Computed values

TaNbC2 (space group P-6m2) | DFT (LDA) | density of states within about 0.2 eV of the Fermi level: 0.438 states/eV per atom | mean Fermi velocity: 6.049 10⁵ m/s
PtGe4Se2Te3 (space group Cm) | PW91 | density of states within about 0.2 eV of the Fermi level: 0.586 states/eV per atom
SnPtO2 (space group R-3m, no. 166) | PBE+U | density of states within about 0.2 eV of the Fermi level: 0.386 states/eV per atom | mean Fermi velocity: 4.965 10⁵ m/s
Al2NiTa (space group I-4m2, no. 119), -3% uniaxial strain along [001] | DFT (PBE) | density of states within about 0.2 eV of the Fermi level: 0.772 states/eV per atom | mean Fermi velocity: 3.149 10⁵ m/s | energy relative to the unstrained cell: 5.816 meV/atom | uniaxial stress, positive in tension: -3.794 GPa
Sn3Si7 (space group R3m, no. 160), -1% biaxial strain in the (0001) plane | DFT (PBEsol) | density of states within about 0.2 eV of the Fermi level: 0.084 states/eV per atom | energy relative to the unstrained cell: 2.360 meV/atom | mean in-plane stress, positive in tension: -1.567 GPa
FeLaSe3 (space group Pm-3m, no. 221) | DFT (LDA) | density of states within about 0.2 eV of the Fermi level: 1.094 states/eV per atom | spin polarisation near the Fermi level: -69.01 % | largest spin moment on one atom: 2.116 μB
In4Pd3Au (space group P3m1, no. 156), on the lattice of AuCu3In4 | vdW-DF-C09 | density of states within about 0.2 eV of the Fermi level: 0.327 states/eV per atom
NbTiGe4 (space group F222, no. 22), at 10 GPa | SCAN | density of states within about 0.2 eV of the Fermi level: 0.283 states/eV per atom
Al4NiTi (space group Amm2, no. 38), +4.5% shear strain between [100] and [001] | r²SCAN+rVV10 | density of states within about 0.2 eV of the Fermi level: 0.488 states/eV per atom | energy relative to the unstrained cell: 9.063 meV/atom | shear stress: 4.494 GPa
Cs2CuF4 (space group I4/mmm), at 2 GPa | DFT (LDA) (remark: doubtful: the run may have ended in a false, metastable or unconverged electronic or spin state) | density of states within about 0.2 eV of the Fermi level: 0.501 states/eV per atom | largest spin moment on one atom: 0.000 μB
MoPtSi (space group P-62m, no. 189), at 3 GPa | DFT (PBEsol) | density of states within about 0.2 eV of the Fermi level: 0.567 states/eV per atom
W2NbSi6 (space group C222, no. 21), +3% uniaxial strain along [100] | DFT (LDA) | density of states within about 0.2 eV of the Fermi level: 0.252 states/eV per atom